First-principles data

crystal; symmetry; system; expt.; functional; formation energy from the elements [eV/atom]
dicalcium hexaborate; P4bm, #100; -; Ca2B6O11 (phase not stated): formation enthalpy = -1290 kcal/mol (single crystal, 298 K); r2SCAN; -2.71
YV₆W; P2₁/m, #11; -; -; r2SCAN; 0.02
Li₅N; P4₂/mnm, #136; -; -; r2SCAN; -0.23
Cs3SrPtBi; Pmn21; -; -; r2SCAN+rVV10; -0.52
PdAgGa2; Amm2; -; -; r2SCAN; -0.31
MnIrGa; P6₃/mmc, #194; -; -; r2SCAN; -0.45
GeTeS; Cc, #9; -; -; r2SCAN+rVV10; -0.20
FePdSnGeS₄; P-1, #2; without spin polarization; -; r2SCAN+rVV10; -0.25
Ag₂Be₂SnS₅; P2₁/c, #14; -; -; r2SCAN+rVV10; -0.63
Hf₂TiN₄; C2/m, #12; -; -; r2SCAN; -1.76
LaPtP; P63/mmc; -; -; r2SCAN; -1.55
InSe; P63/m; -; InSe (phase not stated): formation enthalpy = -118 kJ/mol (powder, 298.15 K, uncertainty 13 kJ/mol, auxiliary data not documented, oxygen combustion calorimetry); r2SCAN+rVV10; -0.59
TiSn₃Sb₅; C2/m, #12; -; -; r2SCAN+rVV10; -0.10
LiSc₂O₃; C2/m, #12; -; -; r2SCAN; -3.18
Ra2BaWO6; Fm-3m; -; -; r2SCAN; -2.83
ScTa₆Ge; Pmmn, #59; -; -; r2SCAN; -0.21